First-principles data

Calculations on trigonal YbTiSbO6 (P312, No. 149) with r²SCAN shifted to the HSE06 gap yield a photon energy at which the direct absorption coefficient reaches 1 μm⁻¹ of 4.62 eV, a calculated E_onset − E_g of 0.08 eV, a photon energy at which the direct absorption coefficient reaches 10 μm⁻¹ of 4.67 eV, a direct absorption coefficient at 589 nm of 0.00 per μm and a theoretical maximum power conversion efficiency of a 0.5 μm thick solar cell from direct absorption of 0.0 %.

With r²SCAN+U shifted to the HSE06 gap, we obtain for La2Ni2O5 (P42/m) a photon energy at which the direct absorption coefficient reaches 1 μm⁻¹ of 3.39 eV, a calculated E_onset − E_g of 0.09 eV, a photon energy at which the direct absorption coefficient reaches 10 μm⁻¹ of 3.75 eV, a direct absorption coefficient at 589 nm of 0.00 per μm and a theoretical maximum power conversion efficiency of a 0.5 μm thick solar cell from direct absorption of 1.7 %.

Calculations on monoclinic C3H7N3O5 (C2/c, No. 15) with r²SCAN+rVV10 shifted to the HSE06 gap yield a photon energy at which the direct absorption coefficient reaches 1 μm⁻¹ of 6.72 eV, a calculated E_onset − E_g of 0.01 eV, a photon energy at which the direct absorption coefficient reaches 10 μm⁻¹ of 6.97 eV, a direct absorption coefficient at 589 nm of 0.00 per μm and a theoretical maximum power conversion efficiency of a 0.5 μm thick solar cell from direct absorption of 0.0 %.

With r²SCAN+U shifted to the HSE06 gap, we obtain for Na3CoO3 (P-1) a photon energy at which the direct absorption coefficient reaches 1 μm⁻¹ of 3.65 eV, a calculated E_onset − E_g of 0.15 eV, a photon energy at which the direct absorption coefficient reaches 10 μm⁻¹ of 3.85 eV, a direct absorption coefficient at 589 nm of 0.00 per μm and a theoretical maximum power conversion efficiency of a 0.5 μm thick solar cell from direct absorption of 0.8 %.

Calculations on triclinic C17H11LaO11 (P-1, No. 2) with r²SCAN+rVV10 shifted to the HSE06 gap yield a photon energy at which the direct absorption coefficient reaches 1 μm⁻¹ of 4.12 eV, a calculated E_onset − E_g of 0.04 eV, a photon energy at which the direct absorption coefficient reaches 10 μm⁻¹ of 4.23 eV, a direct absorption coefficient at 589 nm of 0.00 per μm and a theoretical maximum power conversion efficiency of a 0.5 μm thick solar cell from direct absorption of 0.0 %.

With r²SCAN shifted to the HSE06 gap, we obtain for monoclinic KYBeF6 (P2_1/m, No. 11) a photon energy at which the direct absorption coefficient reaches 1 μm⁻¹ of 10.09 eV, a calculated E_onset − E_g of 0.24 eV, a photon energy at which the direct absorption coefficient reaches 10 μm⁻¹ of 10.68 eV, a direct absorption coefficient at 589 nm of 0.00 per μm and a theoretical maximum power conversion efficiency of a 0.5 μm thick solar cell from direct absorption of 0.0 %.

Calculations on orthorhombic lanthanum gadolinium oxide (Pnma, No. 62) with r²SCAN shifted to the HSE06 gap yield a photon energy at which the direct absorption coefficient reaches 1 μm⁻¹ of 6.19 eV, a calculated E_onset − E_g of 0.06 eV, a photon energy at which the direct absorption coefficient reaches 10 μm⁻¹ of 6.32 eV, a direct absorption coefficient at 589 nm of 0.00 per μm and a theoretical maximum power conversion efficiency of a 0.5 μm thick solar cell from direct absorption of 0.0 %.

Calculations on hexagonal Ba7Br2Cl12 (P-6, No. 174) with r²SCAN+rVV10 shifted to the HSE06 gap yield a photon energy at which the direct absorption coefficient reaches 1 μm⁻¹ of 6.26 eV, a calculated E_onset − E_g of 0.34 eV, a photon energy at which the direct absorption coefficient reaches 10 μm⁻¹ of 6.76 eV, a direct absorption coefficient at 589 nm of 0.00 per μm and a theoretical maximum power conversion efficiency of a 0.5 μm thick solar cell from direct absorption of 0.0 %.

Calculations on monoclinic Gd3Y13O24 (C2, No. 5) with r²SCAN shifted to the HSE06 gap yield a photon energy at which the direct absorption coefficient reaches 1 μm⁻¹ of 5.62 eV, a calculated E_onset − E_g of 0.12 eV, a photon energy at which the direct absorption coefficient reaches 10 μm⁻¹ of 6.38 eV, a direct absorption coefficient at 589 nm of 0.00 per μm and a theoretical maximum power conversion efficiency of a 0.5 μm thick solar cell from direct absorption of 0.0 %.

With r²SCAN shifted to the HSE06 gap, we obtain for monoclinic Rb3GaO3 (C2/m, No. 12) a photon energy at which the direct absorption coefficient reaches 1 μm⁻¹ of 4.38 eV, a calculated E_onset − E_g of 0.29 eV, a photon energy at which the direct absorption coefficient reaches 10 μm⁻¹ of 5.15 eV, a direct absorption coefficient at 589 nm of 0.00 per μm and a theoretical maximum power conversion efficiency of a 0.5 μm thick solar cell from direct absorption of 0.0 %.

Calculations on trigonal CsRbSeF6 (P3m1, No. 156) with r²SCAN shifted to the HSE06 gap yield a photon energy at which the direct absorption coefficient reaches 1 μm⁻¹ of 6.06 eV, a calculated E_onset − E_g of 0.42 eV, a photon energy at which the direct absorption coefficient reaches 10 μm⁻¹ of 6.06 eV, a direct absorption coefficient at 589 nm of 0.00 per μm and a theoretical maximum power conversion efficiency of a 0.5 μm thick solar cell from direct absorption of 0.0 %.

Calculations on rhombohedral yttrium formate (R3m, No. 160) with r²SCAN shifted to the HSE06 gap yield a photon energy at which the direct absorption coefficient reaches 1 μm⁻¹ of 6.12 eV, a calculated E_onset − E_g of 0.25 eV, a photon energy at which the direct absorption coefficient reaches 10 μm⁻¹ of 6.99 eV, a direct absorption coefficient at 589 nm of 0.00 per μm and a theoretical maximum power conversion efficiency of a 0.5 μm thick solar cell from direct absorption of 0.0 %.

Calculations on orthorhombic Y2TiO5 (Pnma) with r²SCAN shifted to the HSE06 gap yield a photon energy at which the direct absorption coefficient reaches 1 μm⁻¹ of 5.35 eV, a calculated E_onset − E_g of 0.17 eV, a photon energy at which the direct absorption coefficient reaches 10 μm⁻¹ of 5.54 eV, a direct absorption coefficient at 589 nm of 0.00 per μm and a theoretical maximum power conversion efficiency of a 0.5 μm thick solar cell from direct absorption of 0.0 %.

With r²SCAN shifted to the HSE06 gap, we obtain for Rb2Li14Hf3O14 (Immm) a photon energy at which the direct absorption coefficient reaches 1 μm⁻¹ of 6.55 eV, a calculated E_onset − E_g of 0.18 eV, a photon energy at which the direct absorption coefficient reaches 10 μm⁻¹ of 7.11 eV, a direct absorption coefficient at 589 nm of 0.00 per μm and a theoretical maximum power conversion efficiency of a 0.5 μm thick solar cell from direct absorption of 0.0 %.

Calculations on orthorhombic PbC4N6 (Pnma, No. 62) with r²SCAN shifted to the HSE06 gap+SOC yield a photon energy at which the direct absorption coefficient reaches 1 μm⁻¹ of 4.21 eV, a calculated E_onset − E_g of 0.00 eV, a photon energy at which the direct absorption coefficient reaches 10 μm⁻¹ of 4.43 eV, a direct absorption coefficient at 589 nm of 0.00 per μm and a theoretical maximum power conversion efficiency of a 0.5 μm thick solar cell from direct absorption of 0.0 %.

Calculations on RbNaSnF6 (Pbcn) with r²SCAN shifted to the HSE06 gap yield a photon energy at which the direct absorption coefficient reaches 1 μm⁻¹ of 8.06 eV, a calculated E_onset − E_g of 0.29 eV, a photon energy at which the direct absorption coefficient reaches 10 μm⁻¹ of 8.50 eV, a direct absorption coefficient at 589 nm of 0.00 per μm and a theoretical maximum power conversion efficiency of a 0.5 μm thick solar cell from direct absorption of 0.0 %.

Calculations on triclinic SrFe2(P2O7)2 (P-1, No. 2) with r²SCAN+U shifted to the HSE06 gap yield a photon energy at which the direct absorption coefficient reaches 1 μm⁻¹ of 4.09 eV, a calculated E_onset − E_g of 0.16 eV, a photon energy at which the direct absorption coefficient reaches 10 μm⁻¹ of 4.17 eV, a direct absorption coefficient at 589 nm of 0.00 per μm and a theoretical maximum power conversion efficiency of a 0.5 μm thick solar cell from direct absorption of 0.0 %.

Calculations on monoclinic C3H4N4O2 (P2_1/c, No. 14) with r²SCAN+rVV10 shifted to the HSE06 gap yield a photon energy at which the direct absorption coefficient reaches 1 μm⁻¹ of 6.36 eV, a calculated E_onset − E_g of 0.02 eV, a photon energy at which the direct absorption coefficient reaches 10 μm⁻¹ of 7.03 eV, a direct absorption coefficient at 589 nm of 0.00 per μm and a theoretical maximum power conversion efficiency of a 0.5 μm thick solar cell from direct absorption of 0.0 %.

With r²SCAN+U+rVV10 shifted to the HSE06 gap, we obtain for trigonal NaNpVCl6 (P-31c, No. 163) a photon energy at which the direct absorption coefficient reaches 1 μm⁻¹ of 4.45 eV, a calculated E_onset − E_g of 0.67 eV, a photon energy at which the direct absorption coefficient reaches 10 μm⁻¹ of 4.97 eV, a direct absorption coefficient at 589 nm of 0.00 per μm and a theoretical maximum power conversion efficiency of a 0.5 μm thick solar cell from direct absorption of 0.0 %.

With r²SCAN shifted to the HSE06 gap, we obtain for RbGe3NbO9 (P-6c2) a photon energy at which the direct absorption coefficient reaches 1 μm⁻¹ of 5.25 eV, a calculated E_onset − E_g of 0.13 eV, a photon energy at which the direct absorption coefficient reaches 10 μm⁻¹ of 5.46 eV, a direct absorption coefficient at 589 nm of 0.00 per μm and a theoretical maximum power conversion efficiency of a 0.5 μm thick solar cell from direct absorption of 0.0 %.

With r²SCAN shifted to the HSE06 gap+SOC, we obtain for FrP2IO8 (C2/m) a photon energy at which the direct absorption coefficient reaches 1 μm⁻¹ of 3.57 eV, a calculated E_onset − E_g of 0.19 eV, a photon energy at which the direct absorption coefficient reaches 10 μm⁻¹ of 3.69 eV, a direct absorption coefficient at 589 nm of 0.00 per μm and a theoretical maximum power conversion efficiency of a 0.5 μm thick solar cell from direct absorption of 0.9 %.

Calculations on trigonal KCaPrCl6 (P-31c, No. 163) with r²SCAN+rVV10 shifted to the HSE06 gap (remark: 4f levels left out) yield a photon energy at which the direct absorption coefficient reaches 1 μm⁻¹ of 6.47 eV, a calculated E_onset − E_g of 0.11 eV, a photon energy at which the direct absorption coefficient reaches 10 μm⁻¹ of 6.57 eV, a direct absorption coefficient at 589 nm of 0.00 per μm and a theoretical maximum power conversion efficiency of a 0.5 μm thick solar cell from direct absorption of 0.0 %.

With r²SCAN+rVV10 shifted to the HSE06 gap, we obtain for monoclinic MgMnGa4Se8 (C2, No. 5) a photon energy at which the direct absorption coefficient reaches 1 μm⁻¹ of 2.93 eV, a calculated E_onset − E_g of 0.10 eV, a photon energy at which the direct absorption coefficient reaches 10 μm⁻¹ of 3.32 eV, a direct absorption coefficient at 589 nm of 0.00 per μm and a theoretical maximum power conversion efficiency of a 0.5 μm thick solar cell from direct absorption of 5.6 %.

With r²SCAN+U shifted to the HSE06 gap, we obtain for monoclinic Li2VO(P2O7) (P2_1/c, No. 14) a photon energy at which the direct absorption coefficient reaches 1 μm⁻¹ of 4.31 eV, a calculated E_onset − E_g of 0.08 eV, a photon energy at which the direct absorption coefficient reaches 10 μm⁻¹ of 5.86 eV, a direct absorption coefficient at 589 nm of 0.00 per μm and a theoretical maximum power conversion efficiency of a 0.5 μm thick solar cell from direct absorption of 0.0 %.

Calculations on monoclinic PbMoF5 (C2/c, No. 15) with r²SCAN+U shifted to the HSE06 gap yield a photon energy at which the direct absorption coefficient reaches 1 μm⁻¹ of 4.40 eV, a calculated E_onset − E_g of 0.62 eV, a photon energy at which the direct absorption coefficient reaches 10 μm⁻¹ of 5.84 eV, a direct absorption coefficient at 589 nm of 0.00 per μm and a theoretical maximum power conversion efficiency of a 0.5 μm thick solar cell from direct absorption of 0.0 %.

With r²SCAN+rVV10 shifted to the HSE06 gap, we obtain for C6H11NO3S (C2) a photon energy at which the direct absorption coefficient reaches 1 μm⁻¹ of 5.90 eV, a calculated E_onset − E_g of 0.28 eV, a photon energy at which the direct absorption coefficient reaches 10 μm⁻¹ of 7.37 eV, a direct absorption coefficient at 589 nm of 0.00 per μm and a theoretical maximum power conversion efficiency of a 0.5 μm thick solar cell from direct absorption of 0.0 %.

Calculations on orthorhombic zirconium oxide phosphate (Cmce, No. 64) with r²SCAN shifted to the HSE06 gap yield a photon energy at which the direct absorption coefficient reaches 1 μm⁻¹ of 6.16 eV, a calculated E_onset − E_g of 0.14 eV, a photon energy at which the direct absorption coefficient reaches 10 μm⁻¹ of 6.47 eV, a direct absorption coefficient at 589 nm of 0.00 per μm and a theoretical maximum power conversion efficiency of a 0.5 μm thick solar cell from direct absorption of 0.0 %.

Calculations on monoclinic C10H12CuN2O8S2 (P2_1/c, No. 14) with r²SCAN+rVV10 shifted to the HSE06 gap yield a photon energy at which the direct absorption coefficient reaches 1 μm⁻¹ of 5.85 eV, a calculated E_onset − E_g of 1.49 eV, a photon energy at which the direct absorption coefficient reaches 10 μm⁻¹ of 6.24 eV, a direct absorption coefficient at 589 nm of 0.00 per μm and a theoretical maximum power conversion efficiency of a 0.5 μm thick solar cell from direct absorption of 0.0 %.

With r²SCAN shifted to the HSE06 gap, we obtain for Bi4B6O15 (C2/c) a photon energy at which the direct absorption coefficient reaches 1 μm⁻¹ of 4.77 eV, a calculated E_onset − E_g of 0.15 eV, a photon energy at which the direct absorption coefficient reaches 10 μm⁻¹ of 4.96 eV, a direct absorption coefficient at 589 nm of 0.00 per μm and a theoretical maximum power conversion efficiency of a 0.5 μm thick solar cell from direct absorption of 0.0 %.

Calculations on monoclinic KEuP4O12 (P2_1, No. 4) with r²SCAN shifted to the HSE06 gap yield a photon energy at which the direct absorption coefficient reaches 1 μm⁻¹ of 3.38 eV, a calculated E_onset − E_g of 0.01 eV, a photon energy at which the direct absorption coefficient reaches 10 μm⁻¹ of 3.44 eV, a direct absorption coefficient at 589 nm of 0.00 per μm and a theoretical maximum power conversion efficiency of a 0.5 μm thick solar cell from direct absorption of 1.8 %.

With r²SCAN shifted to the HSE06 gap, we obtain for monoclinic Na4CdGe2Se6 (C2, No. 5) a photon energy at which the direct absorption coefficient reaches 1 μm⁻¹ of 2.93 eV, a calculated E_onset − E_g of 0.05 eV, a photon energy at which the direct absorption coefficient reaches 10 μm⁻¹ of 3.23 eV, a direct absorption coefficient at 589 nm of 0.00 per μm and a theoretical maximum power conversion efficiency of a 0.5 μm thick solar cell from direct absorption of 5.4 %.

Calculations on rhombohedral KNa2SbCl6 (R3, No. 146) with r²SCAN+rVV10 shifted to the HSE06 gap yield a photon energy at which the direct absorption coefficient reaches 1 μm⁻¹ of 4.51 eV, a calculated E_onset − E_g of 0.01 eV, a photon energy at which the direct absorption coefficient reaches 10 μm⁻¹ of 4.63 eV, a direct absorption coefficient at 589 nm of 0.00 per μm and a theoretical maximum power conversion efficiency of a 0.5 μm thick solar cell from direct absorption of 0.0 %.